PBEsol predicts that RbI (Pm3̄m, no. 221) (at the lattice parameters of KI) has an εs of 6.6. Experiment gives unstrained RbI (NaCl type, Fm-3m) a static permittivity of 4.91. PBE+D3(BJ) gives SrZrC₂I₂ (Cm, no. 8) (under biaxial strain of +2.4% in the (001) plane) a maximum distance from Zr to its first-shell neighbors of 2.696 Å and an ε⊥ (normal to the (001) plane) of -1.348 %. PET-MAD-S 1.6 (machine-learned potential) predicts that ordered Ta₀.₅Nb₀.₅W (P2/m, no. 10) (uniaxially strained by -2% along [100]) has an E_strained − E_unstrained of 4.668 meV/atom and a stress along the uniaxial loading direction (positive for tension) of -4.571 GPa. PBEsol gives Ag₃Cu₃Sn₂ (Pm, no. 6) (under biaxial strain of -1% in the (001) plane) an a of 4.802 Å, a b of 4.444 Å, a lattice constant c of 5.988 Å, a mass density of 9.767 g/cc, a mean nearest-neighbour distance of 2.714 Å and a d_min(Cu–first shell) of 2.688 Å. SevenNet-l3i5 (machine-learned potential) predicts that Hg₂Cd₂S₃Se (P3m1, no. 156) has an incompressibility of 49 GPa. PET-OMAD-S (machine-learned potential) predicts that HfMoN₂ (P6̄m2, no. 187) has a single-crystal elastic constant C44 of 56.98 GPa, a νH of 0.364, a longitudinal acoustic velocity (polycrystalline average) of 5.746 km/s, a polycrystalline shear wave velocity of 2.653 km/s and a Debye temperature from elastic constants of 385.0 K. LDA gives half-Heusler YPtBi (ε = +1.6% along [001], all other strain components zero) a lowest optical phonon frequency at Γ (imaginary shown as negative) of 119.3 cm^-1. LDA gives MgCdSSe (R3m, no. 160) (ε = +2.4% along [0001], all other strain components zero) a computed smallest valence-to-conduction band gap at the same k-point of 1.351 eV.